Simulation summary

Q: What does r²SCAN ΔSCF give for the metal atom (of those within 4 Å) whose 1s level changes most at interstitial H (charge +1) in amorphous In-Ga-Zn oxide (In:Ga:Zn = 1:4:1) (remark: not checked against measurements; a learned potential made the glass; some sites include a lasting rearrangement of the glass)?
A: The Ga 2p ΔBE spread (1σ over the 7 selected sites that are Ga) is 0.19 eV.

Q: What does LAK ΔSCF on r²SCAN geometries give for a metal with a share of the trapped electrons at interstitial H (charge -1; with two electrons trapped on metals) in non-crystalline Ga-Zn oxide of metal composition Ga:Zn = 2:1 (remark: not checked against measurements; a learned potential made the glass; most sites include a lasting rearrangement of the glass; most sites are probably less stable than at charge +1)?
A: The Ga 2p ΔBE spread (1σ over the 7 selected sites that are Ga) is 0.23 eV.

Q: What does HSE06 ΔSCF on r²SCAN geometries give for the nearest metal to an H on metal at interstitial H (charge -1) in non-crystalline In-Ga oxide of metal composition In:Ga = 1:5 (remark: not checked against measurements; a learned potential made the glass; some sites include a lasting rearrangement of the glass; most sites probably have a lower form)?
A: The Ga 2p ΔBE spread (1σ over the 8 selected sites that are Ga) is 0.12 eV.

Q: What does LAK ΔSCF on r²SCAN geometries give for a metal with a share of the trapped electrons at an O vacancy holding one H (charge -1; with two electrons trapped on metals) in amorphous In-Ga-Zn oxide (In:Ga:Zn = 4:1:1) (remark: not checked against measurements; a learned potential made the glass; some sites may ionize in a larger cell; some sites aren't minima in HSE06; some sites include a lasting rearrangement of the glass; most sites are probably less stable than at charge +1)?
A: The Ga 2p ΔBE spread (1σ over the 4 selected sites that are Ga) is 0.26 eV.